DFT results

Formula & Symmetry & System & Functional & Remark & Result \\
\hline
HZO (HfZrO4) & No. 7 & La_{Hf}–Ta_{Hf} center, ordered alloy, lowest-energy configuration for each charge state & HSE06 & the supercell may bias an open shell's anisotropy; not checked against measurements & slope of the formation energy with tensile biaxial strain in the (001) plane (charge -1, Fermi level at the valence band top) -211 meV/%; slope of the formation energy with tensile strain under uniaxial stress along [100] (charge -1, Fermi level at the valence band top) -33 meV/% \\
ruthenium(0001) carrying a quarter monolayer of oxygen in hcp hollows, (2×2) & - & band of the skeletal bend at N bonded to two C and two Ru (mixed with the symmetric Ru-N stretch of N bonded to two C and two Ru; the higher in wavenumber of 2 such; one mode per cell) at the reacting site after the step Hf(NMe2)4 → Hf(NMe2)3* + NMe2*, cell area 1.0 nm² & PBEsol & not checked against measurements; the product may have lower forms & infrared intensity (per cell, field normal to the surface) 0.2 km/mol \\
nickel monosilicide (NiSi) & No. 62 & I trapped at a vacancy of Si, I coordination: 6 Ni + 3 Si & r2SCAN & not checked against measurements; the lowest interstitial has a host atom off its site, which may take a high barrier to reach; the small cell strains the interstitial, raising its energy & binding energy of interstitial I to the vacancy (positive if they attract, without zero-point energy) 4.40 eV; binding energy of interstitial I to the vacancy (positive if they attract, with zero-point energy) 4.40 eV \\
a free-standing (001) film of 6 cation layers cut from α-PbO2-type (Pbcn) TiO2 & - & indexed on a 4.5 × 5.5 × 4.9 Å cell, 2×1 cell, with 2 HF taken up on each face per 50 Å² cell & r2SCAN+rVV10 & not checked against measurements; sensitive to the arrangement of H & magnitude of the difference between its faces' vacuum levels 0.00 eV; change in ionisation energy from the bare film (from the bulk band edge, mean of both faces) 0.59 eV \\
pristine GaN(10-10) & - & band of the Ga-Cl stretch of Cl bonded to Ga (one mode per cell) at the reacting site after the step MoO2Cl2 → MoO2Cl* + Cl*, cell area 1.0 nm² & rev-vdW-DF2 & the product may have lower forms & harmonic wavenumber 386 cm-1 \\
amorphous Al2O3 between Mo(110) electrodes with 6.2 more O per nm² & - & Al atom (bonded to 4 O at 1.79 to 2.08 Å; 1.9 Å from the defect's centre; 2.9 Å into the amorphous Al2O3 from the electrode's outer plane) at an O vacancy (3.7 Å into the amorphous Al2O3 from the electrode's outer plane) in a stack & r2SCAN & one small model of the interface; the stack has a lower, rebuilt form & Bader charge of Al (ground state) 2.36 e; gain of electrons on the atom with a core hole (in the bands within about 1 eV of the Fermi level) 0.14 \\
S-site Ni in free-standing 1T-HfS2 single layer & - & - & rev-vdW-DF2 & not checked against measurements & formation energy when neutral (from fcc Ni and α-S) 3.64 eV \\
β-silicon nitride & No. 176 & Mg_{Si}–Ti_{Si} center, overall spin moment 0 μB when the defect charge is -2, 1 μB when it is -3 & DD-r2SCAN & the pair isn't bound at some charges; such values missed their lab check & relaxation energy (charge -2, from the geometry of charge -3) 0.79 eV; Huang Rhys factor (charge -2, from the geometry of charge -3) 9.8; effective phonon energy (charge -2, along the -2/-3 configuration coordinate) 70 meV; relaxation energy (charge -3, from the geometry of charge -2) 0.77 eV; Huang Rhys factor (charge -3, from the geometry of charge -2) 10; effective phonon energy (charge -3, along the -2/-3 configuration coordinate) 67 meV \\
amorphous In-Ga-Zn oxide (In:Ga:Zn = 3:1:2) & - & O atom (bonded to 2 In and 2 Zn; 3.37 Å from the defect) at interstitial H (charge -1; as a hydroxyl; nearest metals In at 2.5 Å, In at 2.6 Å, Zn at 2.6 Å, Zn at 2.7 Å and Zn at 2.7 Å) & r2SCAN & not checked against measurements; a learned potential made the glass; metals trap two of the electrons, and in HSE06 such forms are almost never as stable as charge +1; includes a lasting rearrangement of the glass; without the cell's charged background, about 0.2 eV higher per unit of positive charge; with the core hole its sign may differ & initial-state O 1s binding-energy shift (relative to its element's mean in the defect-free film) -0.03 eV; initial-state O 1s binding-energy shift (relative to the same atom without the defect) 0.27 eV \\
α-cristobalite SiO2(101) with single silanols (one OH per surface Si) at 4.9 per nm² & - & reaction O-SnCl* + Sb(SiMe3)3 → O-Sn(Sb(SiMe3)2)* + SiMe3Cl (ligand swap with a co-reactant; following O-H* + SnCl2 → O-SnCl* + HCl; the grafted Sn is bonded to one O and one OH of the surface), 1.63 nm² surface cell & r2SCAN+rVV10 & not checked against measurements & adsorption energy before reaction (negative if bound) -1.16 eV; reaction energy (from the separated reactants to the separated products) -0.35 eV; reaction energy (from the separated reactants to the adsorbed products, before desorption) -0.62 eV; desorption energy of the gaseous product 0.27 eV \\
transition state for aqueous cleavage of the Ti-O bond in the Ti(OH)2F-OTi(OH)3 cluster model of TiO2 by OH⁻ & - & 3 further explicit waters, etchant at 1 mol/L, hydrolysis; at this point: Ti-O breaks & ωB97M-V/SMD//B3LYP-D4 & - & Ti-O Wiberg bond order (bond to the leaving group) 0.09 \\
PtAl2 & Fm-3m & O trapped at a vacancy of Al, O next to 3 Al, one Pt atom moved from its own site to a site of Al & r2SCAN & not checked against measurements; the lowest interstitial has a host atom off its site, which may take a high barrier to reach; in the undisturbed crystal it would dissolve less, bind to vacancies more strongly and perhaps move faster & binding energy of interstitial O to the vacancy (positive if they attract, without zero-point energy) 0.29 eV; binding energy of interstitial O to the vacancy (positive if they attract, with zero-point energy) 0.29 eV \\
Al2O3/4H-SiC(0001) stack & - & O vacancy (charge 0; 2.9 Å into the amorphous Al2O3 from the interface at the Si face (0001) of 4H-SiC; nearest its centre are Al at 1.6 Å, Al at 1.7 Å and Al at 2.2 Å) in a stack & PBEsol on HSE06 geometries & atoms' shifts narrowly missed their lab check; one small model of the interface & initial-state O 1s binding-energy shift caused by the defect (one atom 2.6 Å from the defect's centre) -0.01 eV; initial-state O 1s binding-energy shift caused by the defect (mean over 2 atoms 2.7 Å from the defect's centre) -0.07 eV; initial-state O 1s binding-energy shift caused by the defect (one atom 2.8 Å from the defect's centre) -0.17 eV; initial-state Al 2p binding-energy shift caused by the defect (one atom 2.9 Å from the defect's centre) -0.02 eV; initial-state O 1s binding-energy shift caused by the defect (one atom 2.9 Å from the defect's centre) -0.22 eV; initial-state O 1s binding-energy shift caused by the defect (one atom 3.0 Å from the defect's centre) 0.16 eV \\
t-phase HfO2 (space group P42/nmc) with 12.5 cation% Sc and 6.25 cation% W & - & no applied stress, one SQS realization with cell contents Hf26Sc4W2O64 & HSE06 on r2SCAN+rVV10 geometries & not checked against measurements; the tetragonal cell is distorted, and is tetragonal only on average & highest filled level relative to the polar Pca21 phase's (aligned at the anions) -0.11 eV; lowest empty level relative to the polar Pca21 phase's (aligned at the anions) 0.65 eV \\
substitutional Sn at the Σ7 (321)[-111] symmetric tilt grain boundary in fcc Au & - & one Sn atom per 0.32 nm² of GB area, tension normal to the GB at 0 K, lateral lattice parameters fixed, 44-site bicrystal, minimum width 5.1 Å, GB spacing 12 Å & RPBE & not checked against measurements & change in the ideal tensile strength from the clean boundary's -23.2 % \\
RuO4 adsorbed on the clean Al(111) surface & - & associative (non-dissociative) adsorption at 0.91 nm⁻² & r2SCAN+rVV10 & at best metastable, as a reacted form is lower in r2SCAN+rVV10 & work function change on adsorption 0.85 eV; magnitude of the adsorbate's Hirshfeld spin moment 0.84 μB \\
a-InGaZnO (In:Ga:Zn = 1:2:1) & - & O atom (bonded to 1 In, 1 Ga and 2 Zn; 3.02 Å from the defect) at interstitial H (charge +1; as a hydroxyl; nearest metals In at 2.6 Å, Zn at 2.7 Å, In at 2.8 Å, Zn at 2.9 Å and In at 3.0 Å) & LAK on r2SCAN geometries & such values missed their lab check; a learned potential made the glass & quadrupole coupling C_Q of ¹⁷O 3.28 MHz \\
amorphous In-Ga oxide (In:Ga = 2:1) & - & O atom (bonded to 2 In and 2 Ga; 3.91 Å from the defect) at an O vacancy (charge +2; the missing O was bonded to 3 In; nearest metals In at 2.2 Å, In at 2.3 Å, In at 2.5 Å, In at 3.4 Å and In at 3.4 Å) & r2SCAN & such values missed their lab check; a learned potential made the glass & quadrupole coupling C_Q of ¹⁷O -1.40 MHz; field-gradient asymmetry η 0.76 \\
a-InGaZnO (In:Ga:Zn = 2:1:3) & - & O atom (bonded to 2 In and 2 Zn; 3.08 Å from the defect) at an O vacancy holding two H (charge +2; as one H on metal and a hydroxyl; the missing O was bonded to 3 In and 1 Zn; nearest metals In at 2.0 Å, Zn at 2.3 Å, In at 2.4 Å, In at 2.8 Å and Zn at 2.8 Å) & r2SCAN & such values missed their lab check; a learned potential made the glass & quadrupole coupling C_Q of ¹⁷O -2.27 MHz; field-gradient asymmetry η 0.15 \\
saddle-point geometry for P migrating into the stepped Ir(211) surface & - & 1.4 phosphorus atoms nm⁻², on the path linking the energetically preferred shallow (≤ 2.15 Å) and deeper (2.15–4.3 Å) subsurface positions & rev-vdW-DF2 & the saddle leads to a state with a displaced host atom & height of P above the clean surface's top atoms -3.51 Å; distance from P to the nearest Ir 2.17 Å; Bader charge of P 0.60 e \\
Pt on S's site in free-standing monolayer 1T-SnS2 & - & - & HSE06 & a hybrid suits the metal reservoir poorly; a lower bound, as the guest's own compounds aren't counted; not checked against measurements & formation energy when neutral (Sn-rich, with Pt from fcc Pt) 0.88 eV; formation energy when neutral (S-rich, with Pt from fcc Pt) 1.56 eV \\
non-crystalline Ga-Zn oxide of metal composition Ga:Zn = 2:1 & - & H atom (neighbours Ga at 1.63 Å (which has 3 O), Zn at 1.87 Å (3 O); nearest O at 2.77 and 2.81 Å) at an O vacancy holding one H (charge 0; as H on metal; the missing O was bonded to 2 Ga and 1 Zn; nearest metals Zn at 1.7 Å, Ga at 1.8 Å, Ga at 2.2 Å, Zn at 3.8 Å and Zn at 3.8 Å) & LAK on r2SCAN geometries & not checked against measurements; a learned potential made the glass; the structure isn't a minimum in HSE06; it may ionize in a larger cell; this form is never the stable one in HSE06 & isotropic ¹H hyperfine coupling 34.9 MHz; principal ¹H hyperfine value (smallest in size) 31.5 MHz; principal ¹H hyperfine value (middle in size) 32.5 MHz; principal ¹H hyperfine value (largest in size) 40.7 MHz \\
MgO & Fm-3m & B on Mg's site next to F on O's site, charge +2, Cs symmetry, local vibrational mode: the 2nd highest of 4 & r2SCAN & its lab check passed, but had no case like this & isotope shift of the harmonic wavenumber (¹⁰B in place of ¹¹B at the defect's B) 41.4 cm-1 \\
Al3Hf & No. 139 & free-standing 0.81 nm diameter [100] nanowire, Al3Ti-type (D022), 12 atoms per axial period, composition Al9Hf3, 300 K, transport along the wire & PBEsol + non-self-consistent spin-orbit coupling on rescaled r2SCAN geometries & not checked against measurements; functionals differ widely on its moments & ballistic conductance 5.00 G₀; ballistic conductance per cross-sectional area 0.746 ×10¹⁵ S/m²; ratio to the bulk's ballistic conductance per area 1.45; ratio to the bulk's conductivity (at the same constant relaxation time) 0.906 \\